transition-state theory on rev-vdW-DF2//r2SCAN+rVV10 predicts that the etch step (*Ge)3GeF + HCl(g) → (*Ge)2GeClF + *GeH (HCl breaking the Ge-Ge back bond) on Ge(111) with one F bonded to every outermost Ge atom (A = 1.25 nm² per surface cell) (remark: r2SCAN+rVV10 missed its lab check on barriers) has a log10 of the reaction rate per free site (s⁻¹) from the gas at 1 Torr and 25 °C of -19.0, a log10 of the reaction rate per free site (s⁻¹) from the gas at 1 Torr and 250 °C of -9.7, a log10 of the reaction rate per free site (s⁻¹) from the gas at 1 Torr and 600 °C of -4.6 and a common logarithm of the elementary-step rate constant in s⁻¹ at 25 °C, referenced to the adsorbed state of -11.2. transition-state theory on rev-vdW-DF2//r2SCAN+rVV10 predicts that the reaction SiF4(g) → SiF3* + F* (dissociative adsorption; SiF3 goes to the Si rest atom and F to the Si adatom) at an adatom and the nearest rest atom (bare Si and bare Si) on clean Si(111)-2×2 with adatoms (lateral cell size 1.54 nm²) (remark: r2SCAN+rVV10 missed its lab check on barriers) has a log10 of the reaction rate per free site (s⁻¹) from the gas phase at 1 Torr and 400 °C of 2.3, a log10 of the reaction rate per free site (s⁻¹) from the gas phase at 1 Torr and 600 °C of 2.3, a log10 of the reaction rate per free site (s⁻¹) from the gas phase at 1 Torr and 800 °C of 2.3, a log10 of the reaction rate per free site (s⁻¹) from the gas phase at 1 Torr and 1000 °C of 2.4, a decadic logarithm of the unimolecular rate constant (s⁻¹) for reaction of the adsorbed complex at 400 °C of 10.4 and a decadic logarithm of the unimolecular rate constant (s⁻¹) for reaction of the adsorbed complex at 600 °C of 10.7. transition-state theory on RPBE//r2SCAN+rVV10 gives the ligand transfer F* + SiBr(CH3)3 → Br* + SiF(CH3)3, which hands Br to a top Si atom (originally bonded to 3 O and 1 F) on SiO₂(101) (α-cristobalite) with 4.9 F nm⁻² (A = 1.63 nm² per surface cell) (remark: r2SCAN+rVV10 missed its lab check on barriers) a log10 of the reaction rate per free site (s⁻¹) from the gas at 1 Torr and 150 °C of -28.2, a log10 of the reaction rate per free site (s⁻¹) from the gas at 1 Torr and 250 °C of -22.7 and a log10 of the reaction rate per free site (s⁻¹) from the gas at 1 Torr and 350 °C of -18.9. transition-state theory on rev-vdW-DF2//r2SCAN+rVV10 gives the reaction N-H* + BMe3 → N-BMe2* + CH4 (first ligand exchange) on (0001) face of β-Si₃N₄ bearing 6.0 NH₂ and 6.0 NH per 100 Å² (lateral cell size 1.50 nm²) (remark: r2SCAN+rVV10 missed its lab check on barriers) a log10 of the reaction rate per free site (s⁻¹) from the gas phase at 1 Torr and 100 °C of -9.3, a log10 of the reaction rate per free site (s⁻¹) from the gas phase at 1 Torr and 200 °C of -7.5, a log10 of the reaction rate per free site (s⁻¹) from the gas phase at 1 Torr and 300 °C of -6.3, a log10 of the reaction rate per free site (s⁻¹) from the gas phase at 1 Torr and 400 °C of -5.4, a decadic logarithm of the unimolecular rate constant (s⁻¹) for reaction of the adsorbed complex at 100 °C of -5.1 and a decadic logarithm of the unimolecular rate constant (s⁻¹) for reaction of the adsorbed complex at 200 °C of -1.2.